Calculated properties

Ru(0001) (bare) versus SiOCH, represented by methylated amorphous SiO₂ with 2.8 Si–CH₃ and 1.4 OH per nm², initial uptake of tricarbonyl(trimethylenemethane)ruthenium after the inhibitor aniline (100 Pa; a layer with a one-molecule gap in each cell wherever it stays), P_prec = 10 Pa
functional: transition-state theory on rev-vdW-DF2//r²SCAN+rVV10 (no better than guessing on published processes)
remark: this method missed its lab check on sticking probabilities; first steps on ideal surfaces, not a film's selectivity; one patch of a glass that a learned potential made; the slab may have a lower form; this approach missed its lab check on selectivity; uptake on Ru(0001) may be too high; uptake on SiOCH is rough
orders of magnitude by which uptake on Ru(0001) is faster than on SiOCH at 150 °C: 11.3

m-ZrO₂ (100) slab in vacuum (P21/c, 6 cation layers), pristine surfaces, ε_biaxial = +3%
functional: LDA on r²SCAN+rVV10 geometries
remark: not checked against measurements
surface energy (mean of both faces, relative to the equally strained crystal): 1.70 J/m²
total energy referenced to the zero-strain bulk monoclinic phase (space group P21/c): 632.1 meV per cation
relative energy of the identically strained bulk counterpart (unstrained monoclinic P21/c bulk taken as zero): 113.1 meV per cation
magnitude of the vacuum-level step across the film: 0.00 eV

O_i in a-In-Ga-Zn-O (In:Ga:Zn = 2:1:2), at a site where it rests at charge 0 as a peroxide ion, with O bonded to Ga at 1.93 Å, In at 2.32 Å, In at 2.50 Å, and O bonded to Ga at 1.99 Å, Zn at 2.05 Å
functional: HSE06 (relaxed in HSE06)
remark: a learned potential made the glass; not checked against measurements, and a related check on crystals missed; one site in one model; includes a lasting rearrangement of the glass
(0/-1) level's depth below the conduction band minimum: 0.28 eV
(-1/-2) level's depth below the conduction band minimum: 1.15 eV
(0/-2) level relative to the valence band maximum: 1.62 eV
(0/-1) level relative to the valence band maximum: 2.05 eV
(-1/-2) level relative to the valence band maximum: 1.19 eV

CH₂OH on Mo/N-terminated β-Mo₂N(001)
functional: rev-vdW-DF2
remark: the program warned about an electronic state
closest C(ads)–Mo(surf) contact: 2.22 angstrom
closest O(ads)–Mo(surf) contact: 2.22 angstrom
d(C–H) in the adsorbate: 1.10 angstrom
d(C–O) in the adsorbate: 1.50 angstrom
d(O–H) in the adsorbate: 0.97 angstrom

amorphous Na2Si2O5, reaction Si-O + H2O → Si-OH + H-O of one molecule with one Si-O bond, at one 1.57 Å bond picked for a low transition state, with the attacked Si bonded to 4 O, and the leaving O to 1 Si and 3 Na at angles of 92°, 100° and 147° to the bond
functional: transition-state theory on r²SCAN+rVV10
remark: not checked against measurements; a learned potential made the glass; other bonds change too; the search is unsure in glasses with a metal; includes the molecule's move from another atom, where it may react more easily; the attacked bond doesn't fully break; no tunnelling or back reaction
log10 of the first-order rate constant in s⁻¹ at 400 °C for a molecule adjacent to the bond: 8.4
log10 of the first-order rate constant in s⁻¹ at 900 °C for a molecule adjacent to the bond: 10.3

gaseous TaCl5(NHMe2), name: pentachloro(dimethylamine)tantalum
functional: binary-encounter-Bethe (BEB) theory on Hartree-Fock orbitals with an ωB97M-V threshold
remark: not checked against measurements; its ionization threshold is unsure; Hartree-Fock's electronic state may differ from DFT's
maximum total EI cross section: 25.9 Å²
position of the maximum in the electron ionisation cross-section: 74 eV

tungsten semicarbide (P-31m), Al diffusing by the vacancy mechanism, substitutional on the W site, paired with V_W
functional: optB86b-vdW on r²SCAN geometries
remark: the same calculation in r2SCAN missed its lab check
extrinsic diffusion activation energy (fixed vacancy concentration): 2.58 eV

the gas-phase oxidative addition Rh(C2H4)2(acac) + H2O → RhH(C2H4)2(acac)(OH), acac: acetylacetonate
functional: ωB97M-V//ωB97X-D3(BJ)
remark: this method missed its lab check on activation energies
activation enthalpy ΔH‡ at 298 K for the singlet pathway from isolated reactants: 157.5 kJ/mol

hydroxylated MgO(111) (13.1 bridging OH/nm²), surface Mg atom (bonded to 5 O, and to O of the adsorbate; 1.1 Å below the adsorbate-free surface's top heavy atom; one of 3 alike) beside reacted atomic O (turned into HO2 (with OH from the slab, on Mg)), at a coverage of 1.09/nm²
functional: r²SCAN on r²SCAN+rVV10 geometries
remark: other products may be lower
ground-state Bader charge of Mg: 1.67 e
Mg Bader charge (core-hole state, incl. hole charge): 2.31 e
initial-state Mg 2p3/2 CLS range over like atoms (max − min): 0.15 eV

reactant-complex minimum on the gas-phase potential energy surface for the oxidative addition Pt(CH₃)₂(CO) + HCl → PtH(CH₃)₂Cl(CO), spin singlet
functional: ωB97X-D3(BJ)
S − ΣS(free reactants) at 298 K, 1 bar: -136.4 J/(mol K)
q_Hirshfeld (first reactant fragment): -0.17 e

the aqueous cleavage of the Si-C bond of Si(OSiH3)3-CH3 (a cluster model of a low-k organosilicate) by F⁻ with NH4⁺, 3 further explicit waters, etchant at 1 mol/L, its parts already together, direct path with no adduct
functional: LC-ωPBE-D3(BJ)/SMD//B3LYP-D4
remark: this method missed its lab check
ΔG of the reactant complex vs. separated reactants (25 °C): 35.2 kJ/mol
Gibbs energy of the transition state relative to the separated reactants (Si-F forms, Si-C breaks and H transfer, 25 °C): 187.5 kJ/mol
Gibbs energy ΔG of the post-reactive complex relative to the reactants at infinite separation (25 °C): -53.2 kJ/mol

gas-phase reaction Al(iPr-amd)(CH3)2 → Al(iPr-amd)(CH3) + CH3, iPr-amd: N,N'-diisopropylacetamidinate
functional: a collision-limit estimate on r²SCAN-D4//PBE0-D3(BJ) with Lindemann falloff
remark: not checked against measurements
log10 of the upper limit to the rate constant in s⁻¹ at 300 °C in 100 Pa of N₂: -12.1

reaction SiCl2CH3* → SiClCH3* + Cl* on Si-terminated ZrSi2(021) (axes c < a < b)
functional: r²SCAN+rVV10//rev-vdW-DF2
remark: the same calculation in rev-vdW-DF2 missed its lab check; the barrier may be too low, as DFT didn't follow the whole path
forward barrier Ea,fwd, referenced to the adsorbed reactant: 0.58 eV

Ru(0001), with a quarter layer of O in hcp hollows (2×2), intact adsorbed N2, coverage 0.99 per nm²
functional: r²SCAN on r²SCAN+rVV10 geometries
work function after adsorption: 5.28 eV

delta-Ni₃Sb, a < b setting
functional: r²SCAN+SOC
remark: not checked against measurements
square of the intraband plasma energy along the a axis: 32.9 eV²
ħ²ω_p² (Drude, E ∥ b): 17.2 eV²
squared Drude plasma frequency (ħω_p)² along c: 24.2 eV²

elemental silicon, B-vacancy complex, charge 0, Cs symmetry, local vibrational mode: the highest of 2
functional: HSE06 at r²SCAN's lattice
harmonic frequency calculated in the 64-atom host supercell with one k-point: 698 cm⁻¹

HCl* → Cl* + H* on Si-terminated TaSi₂(10-12)
functional: RPBE//rev-vdW-DF2
forward barrier Ea,fwd, referenced to the adsorbed reactant: 0.18 eV
transition-state energy referenced to the vapor-phase reactant: 0.19 eV

SiO₂/4H-SiC stack with (0001) and (000-1) interfaces, Si atom (bonded to 4 O at 1.58 to 1.89 Å; 3.2 Å from the defect's centre; 2.3 Å into the amorphous SiO2 from the interface at the C face (000-1) of 4H-SiC) at an O vacancy (charge +2; 3.8 Å into the amorphous SiO2 from the interface at the C face (000-1) of 4H-SiC) in a stack
functional: HSE06 hybrid DFT
remark: one small model of the interface; atoms move off their sites
Si IAO charge (ground state): 1.81 e

amorphous In-Ga-Zn-O (In:Ga:Zn = 1:2:1), O atom (bonded to 1 Ga and 2 Zn at 1.83 to 2.00 Å), no defects, quench #4
functional: r2SCAN meta-GGA
remark: such values missed their lab check; a learned potential made the glass
NQCC C_Q for ¹⁷O: 4.03 MHz
electric field gradient asymmetry parameter: 0.79

amorphous Si3N4 with 4.3 NH2 and 4.3 NH per nm², reaction Ru(tmm)(CO)3 → Ru(tmm)(CO)2* + CO (Ru(tmm)(CO)3 = tricarbonyl(trimethylenemethane)ruthenium) at a full inhibitor layer of butylamine (bound by BuNH2 → C4H11N*; 1.7 per nm²), less one molecule per cell,, 1.16 nm² cell
functional: r²SCAN+rVV10
remark: not checked against measurements; a lower path may exist; an unconfirmed saddle; its edge-sharing tetrahedra may be unusually reactive; one patch of a glass that a learned potential made; other bonds change too; the slab has a lower form; the top may be a constrained point on the way into the layer
energy of the transition state with respect to the separated reactants: 0.86 eV
activation barrier from the adsorbed state: 1.59 eV
ΔETS = ETS(with inhibitor) − ETS(without inhibitor), best site on each surface: -0.06 eV

Si₂N₂O with an amorphous structure, reaction Si-O + HCl → Si-Cl + H-O of one molecule with one Si-O bond, representative scissile bond of 1.63 Å, attacked Si center bearing 2 O and 2 N, departing O 2-fold coordinated by Si with a bond angle of 135°
functional: r²SCAN+rVV10
remark: this method missed its lab check on reaction energies; a learned potential made the glass; the molecule splits at another bond first
reaction free energy (25 °C, 1 bar of each gas): 2.07 eV
reaction free energy (400 °C, 1 bar of each gas): 2.66 eV
reaction free energy (900 °C, 1 bar of each gas): 3.41 eV

the reaction SiHI2* → SiHI* + I* on Si-terminated PtSi(011) (axes b < a < c)
functional: r²SCAN+rVV10//rev-vdW-DF2
remark: not checked against measurements
reaction energy E_rxn, non-interacting separate adsorbates: -0.43 eV

bare RuAl(110), N atom (bonded to 2 H, and to 2 Ru of the surface) of intact adsorbed NH2, coverage 1.00 per nm²
functional: PBEsol ΔSCF on r²SCAN+rVV10 geometries
remark: its lab check passed, but had no case like this
N 1s core-level binding energy relative to EF (calibrated against one experimental peak): 398.52 eV

bilayer of MoSSe (Se-Mo-S from the bottom) on MoSSe (S-Mo-Se from the bottom) sliding from AbA BcB to AbA CaC stacking, bottom-up stacking notation, uppercase anions
functional: rev-vdW-DF2
remark: not checked against measurements; sensitive to the choice of valence shells
shear domain wall energy (Frenkel-Kontorova model): 0.893 eV/nm
FK-model line energy of a tensile stacking boundary: 1.433 eV/nm
domain wall (DW) width (tensile type, Frenkel-Kontorova estimate): 6.38 nm